TiTaAl4 [#38], W replacing Ta, 1-in-6 replacement by DFT-PBE => density of states N(E) averaged over approximately E_F ± 0.4 eV 0.461 states/eV per atom
L21 VMn2Al, Ga replacing Al, 25% Ga-doped by DFT-PBEsol (remark: doubtful) => density of states N(E) averaged over approximately E_F ± 0.4 eV 0.689 states/eV per atom, M_tot per cell 7.845 Bohr magnetons, largest local magnetic moment (spin contribution) 1.303 Bohr magnetons
PtPdGe2 [#31], neutral interstitial O, 32 atoms per supercell by DFT-PBEsol => density of states N(E) averaged over approximately E_F ± 0.4 eV 0.292 states/eV per atom
Ta2Nb3VN6 [P3] by DFT-r2SCAN => density of states N(E) averaged over approximately E_F ± 0.4 eV 0.188 states/eV per atom, ΔE_mix vs. P-6 Ta5VN6 and P-6 Nb5VN6 4.246 meV/atom
Si6Ge5Sn [#156], Co replacing Si (site 3 of 6), 1-in-18 replacement by GFN1-xTB (tight binding) => density of states N(E) averaged over approximately E_F ± 0.4 eV 0.289 states/eV per atom
ordered NbS0.5Te1.5, atomically thin sheet by DFT-PBEsol => density of states N(E) averaged over approximately E_F ± 0.4 eV 0.700 states/eV per atom
AuInO2 [#166] by optB86b-vdW => density of states N(E) averaged over approximately E_F ± 0.4 eV 0.179 states/eV per atom
HfNb3Al2C2 [#156], neutral Nb on the Hf site, 32 atoms per supercell by rev-vdW-DF2 => density of states N(E) averaged over approximately E_F ± 0.4 eV 0.359 states/eV per atom
SnMoSe4 [P-6m2], In substituting for Sn, 1 in 4 by rev-vdW-DF2 => density of states N(E) averaged over approximately E_F ± 0.4 eV 0.300 states/eV per atom
TaWN2 [#25], C replacing N (next to 2 Ta and 4 W), 4.17% C-doped by DFT-PBE => density of states N(E) averaged over approximately E_F ± 0.4 eV 0.369 states/eV per atom
TaNb2N3 [#187], Sb replacing Nb, 1-in-8 replacement by DFT-PBE (remark: doubtful: the average over energy may be far from the value at the Fermi level itself, and can even change the other way) => density of states N(E) averaged over approximately E_F ± 0.4 eV 0.150 states/eV per atom
MoOSe [#198], neutral Mo on the Se site, 24 atoms per supercell by rev-vdW-DF2 (remark: doubtful: the average over energy may be far from the value at the Fermi level itself, and can even change the other way) => density of states N(E) averaged over approximately E_F ± 0.4 eV 0.800 states/eV per atom
W2Co5Mo [#65] by DFT-PBEsol => density of states N(E) averaged over approximately E_F ± 0.4 eV 0.982 states/eV per atom, spin polarization around the Fermi energy -3.11 %, largest local magnetic moment (spin contribution) 1.010 Bohr magnetons
TaNbB2 [Amm2], Cl substituting for B (site 1 of 2), 12.5% Cl by DFT-PBEsol => density of states N(E) averaged over approximately E_F ± 0.4 eV 0.389 states/eV per atom
TaSi3C4 [#156], N replacing C (site 2 of 8), 4.17% N-doped by DFT-PBE (remark: doubtful: the average over energy may be far from the value at the Fermi level itself, and can even change the other way) => density of states N(E) averaged over approximately E_F ± 0.4 eV 0.155 states/eV per atom
Ba2Pd4BiAs3 [#107] by DFT-PBEsol => density of states N(E) averaged over approximately E_F ± 0.4 eV 0.548 states/eV per atom